harmonic transition-state theory on RPBE//rev-vdW-DF2 predicts that the elementary step HCO* + * → CH* + O* on Ru(101̄1) has a log10 of the forward rate constant in s⁻¹ (200 °C) of 7.1, a log10 of the forward rate constant in s⁻¹ (300 °C) of 8.1, a log10 of the forward rate constant in s⁻¹ (400 °C) of 8.9 and a log10 of the backward rate constant in s⁻¹ (300 °C, per site at unit coverages) of -3.7.